Computed values

At the r2SCAN level, PbSc2S4 (Pnma) shows a theoretical least direct gap of 2.04 eV and a theoretical band gap with spin-orbit coupling of 1.74 eV.

At the r2SCAN level, cubic Fe2CoGa (#216) shows a log moment slope with log volume of 0.80 and a hydrostatic bulk modulus of 171 GPa.